crystal, space group, case, functional, remark, top zone-centre optical mode [1/cm]
TaMoVCrC2, P4mm, "+2% uniaxial strain along [110], other dimensions held", PBEsol, without LO-TO splitting, 715